We ran HSE06 hybrid DFT on Bi3GaS6 (space group Cmc2_1) and found that its formation energy is -0.4 eV per atom.
When ordered ZnTe0.2Se0.8 (space group P3m1) is calculated with r2SCAN+rVV10, the formation energy is -0.7 eV per atom.
We ran optB86b-vdW on NOF (space group P212121) and found that its formation energy is -0.6 eV per atom.
When ordered TiGe0.5Si1.5 (space group C222_1) is calculated with r2SCAN meta-GGA, the formation energy is -0.5 eV per atom.
When Bi8Te3 (space group R-3m) is calculated with HSE06 hybrid DFT, the formation energy is -0.1 eV per atom.
When Cd3SeTe2 (space group Cc) is calculated with r2SCAN+rVV10, the formation energy is -0.6 eV per atom.
When rhombohedral gallium fluoride is calculated with r2SCAN+rVV10, the formation energy is -2.9 eV per atom. In the lab, it shows a formation enthalpy of -1163 kJ/mol (hexagonal).
When GdNaO6Ti2 (space group Pmn2_1) is calculated with r2SCAN meta-GGA, the formation energy is -3.3 eV per atom.
When Cu2MgSnS4 (space group I-42m) is calculated with r2SCAN meta-GGA, the formation energy is -0.7 eV per atom.
When Cr5S2Se6 (space group P-3m1) is calculated with r2SCAN meta-GGA, the formation energy is -0.8 eV per atom.
We ran HSEsol on O5Y2Zr (space group P2_1/c) and found that its formation energy is -3.7 eV per atom.
We ran r2SCAN meta-GGA on inverse perovskite Er3InN and found that its formation energy is -1.2 eV per atom.